crystal & functional & remark & static relative permittivity ε$_{r}$ \\
\hline
non-crystalline (Ga$_{2}$O$_{3}$)$_{0.538}$(SnO$_{2}$)$_{0.462}$ & r²SCAN & a learned potential made the glass & 12.6 \\
amorphous Si81Ca19 oxynitride with 16% N & r²SCAN & a learned potential made the glass & 6.24 \\